Simulation summary

Crystal; Space group; System; Theory; Remark; Atomic volume [Å³/atom]
Fe2IrPt3Rh3; Cm; +1% (010) biaxial strain; SevenNet-l3i5 (machine-learned potential); not the ground state; 14.4
HfSe6Ti2; C2/m; -1.6% (001) biaxial strain; r2SCAN; -; 24.0